Formula & Space group & Method & Result \\
\hline
Zr3GeO8 & I-42m & DFT-HSE06 & theoretical band-gap energy 5.73 eV \\
SrMg2P2 & P-3m1 & diffusion Monte Carlo on cohesion (with LDA's fixed nodes, against r2SCAN+rVV10) & DMC correction to E_coh -0.31 eV per atom \\
Fe5Ge & P4/mmm & DFT-r2SCAN & E_form 0.01 eV per atom \\
YNiO3(121) surface & Pnma & DFT-r2SCAN & vacuum work function 5.91 eV \\